{"formula": "tetragonal TiZr₄", "sg": "No. 87", "xc": "DFT-PBEsol", "formation enthalpy [eV per atom]": 0.06}
{"formula": "cubic Au₃N", "sg": "No. 221", "xc": "SCAN", "remark": "doubtful: it includes the strain energy of another functional's geometry", "formation enthalpy [eV per atom]": 0.89}
{"formula": "orthorhombic Be₂Cd₃SSe₄", "sg": "No. 44", "xc": "DFT-PBEsol", "formation enthalpy [eV per atom]": -0.63}
{"formula": "Ta3TiCN3", "sg": "Pm", "xc": "DFT (LDA)", "remark": "doubtful: it includes the strain energy of another functional's geometry", "formation enthalpy [eV per atom]": -1.49}